DFT results

InSbS3(001) [Pnma] on ZrS2(0001) [P-3m1] by r2SCAN+rVV10 with HSE06 band edges → valence band offset (InSbS3 relative to ZrS2) 0.30 eV, conduction band offset (InSbS3 relative to ZrS2) 0.78 eV
a-HfSiO4–NiTa interface by r2SCAN with HSE06 band edges (remark: a learned potential made the glass; doubtful) → hole injection barrier 4.492 eV
PtSTe/MoTeS vdW heterojunction by HSE06 with r2SCAN's spin-orbit shift → calculated energy gap of MoTeS 1.490 eV, calculated energy gap of PtSTe 1.230 eV
TiN(001) film on InP(001) substrate, Mg on the In site at the interface, 0.72×10¹⁴ cm⁻² by DFT (r2SCAN) (remark: a nearly equal site gives another shift; the reference site may not be converged; an idealized interface; this method failed its lab check on Si and Ge) → E_seg (relative to bulk InP) -0.47 eV
Yb(110) [Fm-3m]/GaN(110) [F-43m] interface by r2SCAN+rVV10 → closest atomic contact across the interface 2.14 Å, interface dipole -2.11 eV
GaN(000-1)/VIr3 interface by r2SCAN with HSE06 band edges (remark: this method failed its lab check) → electron injection barrier 1.53 eV, hole injection barrier 1.62 eV
YSi2(103) [I4_1/amd]/NbP(103) [I4_1md] interface by r2SCAN+rVV10 → work per unit area to separate the interface into two free surfaces 1.97 J m⁻², closest atomic contact across the interface 2.30 Å, work function of YSi2 minus that of NbP -0.68 eV
CdSiAs2(110) [I-42d] on AgGaSe2(110) [I-42d] by r2SCAN+rVV10 with HSE06 band edges (remark: not checked against measurements) → valence band offset (CdSiAs2 relative to AgGaSe2) 0.46 eV, conduction band offset (CdSiAs2 relative to AgGaSe2) 0.52 eV
Si0.40625Ge0.59375/Si0.125Ge0.875 on Si0.40625Ge0.59375(001) by HSE06 + SOC → conduction band offset (Si0.125Ge0.875 relative to Si0.40625Ge0.59375) 0.165 eV, valence band offset (Si0.40625Ge0.59375 relative to Si0.125Ge0.875) -0.294 eV, calculated energy gap of Si0.40625Ge0.59375 0.948 eV, calculated energy gap of Si0.125Ge0.875 0.819 eV
InAlAs (12.5% In)/GaAsSb (12.5% Sb) heterojunction, coherently strained to (001)-oriented GaAs by HSE06 + SOC → conduction band offset (GaAs0.875Sb0.125 relative to In0.125Al0.875As) -0.169 eV, valence band offset (In0.125Al0.875As relative to GaAs0.875Sb0.125) -0.644 eV, calculated energy gap of In0.125Al0.875As 1.869 eV, calculated energy gap of GaAs0.875Sb0.125 1.057 eV
Al(001) deposited on TaSi2(0001) by r2SCAN+rVV10 → reversible work per unit area to separate the interface into two free surfaces 3.04 J m⁻², W_adh (upper limit 2 × metal surface energy) 2.39 J m⁻², wetting angle 0 °, interfacial separation 2.11 Å
Sb(0001) [R-3m]/AuSn(0001) [P6_3/mmc] interface by r2SCAN+rVV10 → closest atomic contact across the interface 2.87 Å, work function of Sb minus that of AuSn -0.47 eV